According to r²SCAN, Zr5Si4 (P63/mcm) has a 4d orbital population per Zr atom (occupied states) of 3.2, a centre of gravity of the occupied Zr 4d states with respect to the Fermi energy of -1.98 eV, a 3p orbital population per Si atom (occupied states) of 2.9 and a centre of gravity of the occupied Si 3p states with respect to the Fermi energy of -2.68 eV.
According to r²SCAN, monoclinic Ni₃Rh₂Te₈ (C2/m) has a 5p orbital population per Te atom (occupied states) of 4.1 and a centre of gravity of the occupied Te 5p states with respect to the Fermi energy of -3.81 eV.
At the r²SCAN level, tetragonal WCo₅Al₄ (P4/mmm) shows a 5d orbital population per W atom (occupied states) of 5.0, a centre of gravity of the occupied W 5d states with respect to the Fermi energy of -3.18 eV, a 3d orbital population per Co atom (occupied states) of 8.0, a centre of gravity of the occupied Co 3d states with respect to the Fermi energy of -2.31 eV, a 3p orbital population per Al atom (occupied states) of 2.4 and a centre of gravity of the occupied Al 3p states with respect to the Fermi energy of -4.46 eV.
At the r2SCAN+rVV10 level, trigonal CsCaInCl₆ (P312) shows a 5p orbital population per Cs atom (occupied states) of 6.0, a Cs 5p-band center vs. VBM (occupied states) of -5.48 eV, a 5s orbital population per In atom (occupied states) of 0.8, an In 5s-band center vs. VBM (occupied states) of -5.48 eV, a 5p orbital population per In atom (occupied states) of 1.4 and a 3p orbital population per Cl atom (occupied states) of 5.6.
At the r²SCAN level, tetragonal NbRuRhGa (I-4m2) shows a 4d orbital population per Nb atom (occupied states) of 4.0, a centre of gravity of the occupied Nb 4d states with respect to the Fermi energy of -3.44 eV, a 4d orbital population per Ru atom (occupied states) of 7.4, a centre of gravity of the occupied Ru 4d states with respect to the Fermi energy of -2.67 eV, a 4d orbital population per Rh atom (occupied states) of 8.2 and a centre of gravity of the occupied Rh 4d states with respect to the Fermi energy of -3.30 eV.
According to r²SCAN, rhombohedral Zr₂Co₃Ge₂ (R3m) has a 4d orbital population per Zr atom (occupied states) of 3.2, a centre of gravity of the occupied Zr 4d states with respect to the Fermi energy of -2.70 eV, a 3d orbital population per Co atom (occupied states) of 7.9, a centre of gravity of the occupied Co 3d states with respect to the Fermi energy of -1.99 eV, a 4s orbital population per Ge atom (occupied states) of 1.4 and a centre of gravity of the occupied Ge 4s states with respect to the Fermi energy of -9.50 eV.
At the r²SCAN level, cubic Sr₃Pd₂₀Ge₆ (Fm-3m) shows a 4d orbital population per Pd atom (occupied states) of 9.4, a centre of gravity of the occupied Pd 4d states with respect to the Fermi energy of -2.87 eV, a 4s orbital population per Ge atom (occupied states) of 1.3, a centre of gravity of the occupied Ge 4s states with respect to the Fermi energy of -9.81 eV, a 4p orbital population per Ge atom (occupied states) of 2.8 and a centre of gravity of the occupied Ge 4p states with respect to the Fermi energy of -4.12 eV.
According to r²SCAN, Sr2Pt3Ga5 (Ibam) has a 5d orbital population per Pt atom (occupied states) of 9.0, a centre of gravity of the occupied Pt 5d states with respect to the Fermi energy of -3.54 eV, a 4s orbital population per Ga atom (occupied states) of 1.2, a centre of gravity of the occupied Ga 4s states with respect to the Fermi energy of -6.49 eV, a 4p orbital population per Ga atom (occupied states) of 2.3 and a centre of gravity of the occupied Ga 4p states with respect to the Fermi energy of -3.17 eV.